Computed values

crystal  symmetry  method  theoretical energy gap [eV]  experimental value
TiO2  Pbcn  r2SCAN  2.7  TiO2 (phase not stated): band gap 3.03 eV (300 K)
Ag₂MgSiSe₄  I4̄2m, no. 121  HSE06  1.8  -
ZnSnF6  R-3  DD-r2SCANH with spin-orbit coupling  9.9  -
zinc oxide  P4₂/mnm, no. 136  DD-RSH-CAM with spin-orbit coupling  4.0  ZnO (P63mc): band gap 3.37 eV (300 K)